Task: estimate the HSE06-D3(BJ)//r²SCAN+rVV10 result for the etch step (*O)3Si(CH3) + Cl(g) → (*O)3Si(CH2•) + HCl(g) (Cl• taking H) on SiO2(101) surface in the α-cristobalite phase with a silanol number of 4.9 OH/nm² (single silanols) (supercell cross-section 1.63 nm²).
Answer: E_LUMO − E_vac of the slab (after the step, any gaseous product desorbed) -2.92 eV